Simulation summary

ZrSnO₃ (R3̄, #148) / HSE06+D3 (remark: with a line 81% as strong at 260 cm⁻¹) / strongest IR-active phonon frequency from the HSE06 hybrid functional: 410 cm^-1